Computed values

When In5BN3P3 (P3m1, trigonal) is calculated with DFT-PBEsol, the formation energy is 0.06 eV per atom.

When PtCo2W (I-4m2, tetragonal) is calculated with SevenNet-l3i5 (machine-learned potential), the formation energy is -0.22 eV per atom.

We ran DFT-PBEsol on AgPdAuSn4 (P2/m) and found that its formation energy is -0.24 eV per atom.

We ran rMS-RPBEl on Cu10Ni3Co3 (Cmmm, orthorhombic) (remark: doubtful: it includes the strain energy of another functional's geometry) and found that its formation energy is 0.09 eV per atom.

When Pb3SnCs4Br12 (I4/m, tetragonal) is calculated with DFT (LDA) (remark: doubtful: it includes the strain energy of another functional's geometry), the formation energy is -1.64 eV per atom.

When Mg2SeIBr (C2/m) is calculated with MS0 (remark: doubtful: it includes the strain energy of another functional's geometry), the formation energy is -1.40 eV per atom.

When PdIrMg4Ge2 (P-6m2, hexagonal) is calculated with SevenNet-l3i5 (machine-learned potential), the formation energy is -0.44 eV per atom.

We ran r2SCAN+D3(BJ) on Au3Ag2In4 (P3m1) (remark: doubtful: it includes the strain energy of another functional's geometry) and found that its formation energy is -0.16 eV per atom.

We ran optB88-vdW on Sn2PdAg3Zr2 (Pn-3m, cubic) (remark: doubtful: it includes the strain energy of another functional's geometry) and found that its formation energy is -0.11 eV per atom.

We ran DFT-r2SCAN on Mg4Pd5Bi4 (R3m) and found that its formation energy is -0.49 eV per atom.

When Pb3SrSb2O (Imm2, orthorhombic) is calculated with DFT-PBEsol, the formation energy is -0.64 eV per atom.

We ran DFT-r2SCAN on VScO4 (P2/c, monoclinic) and found that its formation energy is -3.09 eV per atom.

When PtAu (Cmmm) is calculated with DFT-r2SCAN, the formation energy is 0.03 eV per atom.

We ran DFT-PBEsol on monoclinic Ag2CO3 and found that its formation energy is -0.78 eV per atom. In experiments on it, the formation enthalpy is -506.14 kJ/mol (298 K).

We ran N12 on Hf2Co4Si3Ge (Amm2, orthorhombic) and found that its formation energy is -0.92 eV per atom.

We ran PET-MAD-S 1.6+D3(BJ) (machine-learned potential) on an atomically thin sheet of PtSn4S8Se2 (Cm, monoclinic) (1 layer) and found that its formation energy is -0.48 eV per atom.

When Ni4MnSi2Ge4 (I-42m, tetragonal) is calculated with r2SCAN+rVV10 (remark: doubtful: it includes the strain energy of another functional's geometry), the formation energy is -0.15 eV per atom.

When Al6P5Sb (C2, monoclinic) is calculated with DFT-HSE06, the formation energy is -0.63 eV per atom.

We ran PBEsol+D3(BJ) on La2Zn6SiGe (Amm2) (remark: doubtful: it includes the strain energy of another functional's geometry) and found that its formation energy is -0.48 eV per atom.

We ran optPBE-vdW on AlCo2Ta2Sb (I-42d, tetragonal) (remark: doubtful: it includes the strain energy of another functional's geometry) and found that its formation energy is -0.35 eV per atom.

When Sc2KRbAs2O (I4mm, tetragonal) is calculated with DFT-r2SCAN, the formation energy is -1.72 eV per atom.

When CdHgZn3Te5 (Cm) is calculated with r2SCAN+D3(BJ)+SOC (remark: doubtful: it includes the strain energy of another functional's geometry), the formation energy is -0.45 eV per atom.

We ran r2SCAN+D3(BJ) on SnCa3 (P63/m, hexagonal) and found that its formation energy is -0.56 eV per atom.

When TaZrHfSe6 (R3, rhombohedral) is calculated with r2SCAN+rVV10 (remark: doubtful: it includes the strain energy of another functional's geometry), the formation energy is -1.31 eV per atom.

We ran DFT-r2SCAN on Cu4Rh2Ti5Al (I4mm) and found that its formation energy is -0.40 eV per atom.

When Ni9Nb2Ti4 (Cm, monoclinic) is calculated with PET-OMat-S (machine-learned potential), the formation energy is -0.29 eV per atom.

We ran AM05 on IrWNb6 (Amm2, orthorhombic) (remark: doubtful: it includes the strain energy of another functional's geometry) and found that its formation energy is -0.20 eV per atom.

When YSi (Cmcm, orthorhombic) is calculated with DFT (LDA), the formation energy is -0.91 eV per atom.

When CuAs2Se (P3m1) is calculated with OFR2 (remark: doubtful: it includes the strain energy of another functional's geometry), the formation energy is -0.06 eV per atom.

We ran DFT-HSE06 on NiCu4Pt2Rh (I4/mmm, tetragonal) (remark: doubtful: it includes the strain energy of another functional's geometry) and found that its formation energy is -0.01 eV per atom.

When GaInNAs (P3m1, trigonal) is calculated with DFT-r2SCAN, the formation energy is -0.23 eV per atom.

When Cd4STe3 (P-43m, cubic) is calculated with PET-OMat-S (machine-learned potential), the formation energy is -0.49 eV per atom.